Calculations on Ca solute in cubic TaC (space group Fm-3m, #225) (rich limits from the elemental reference phases or the onset of spontaneous vacancy formation, neglecting secondary compound phases) with PBEsol on r2SCAN geometries (remark: the same calculation in r2SCAN missed its lab check; this route is in doubt) yield an equilibrium activation energy Q for diffusion via Ta vacancies in the Ta-rich limit, measured from its lowest-energy site of 9.09 eV and a C-rich equilibrium activation enthalpy of diffusion via V_Ta, with its most stable site as the zero of energy of 8.66 eV.
With optB86b-vdW on r2SCAN geometries, we obtain for Bi solute in hexagonal TaN (space group P-6m2, #187) (rich limits from the elemental reference phases or the onset of spontaneous vacancy formation, neglecting secondary compound phases) (remark: the same calculation in r2SCAN missed its lab check; this route is in doubt) an equilibrium activation energy Q for diffusion via Ta vacancies in the Ta-rich limit, measured from its lowest-energy site of 6.66 eV, a Ta-rich equilibrium activation enthalpy of diffusion via V_N, with its most stable site as the zero of energy of 10.20 eV, a N-rich equilibrium activation enthalpy of diffusion via V_Ta, with its most stable site as the zero of energy of 4.00 eV and an equilibrium activation energy Q for diffusion via N vacancies in the N-rich limit, measured from its lowest-energy site of 18.20 eV.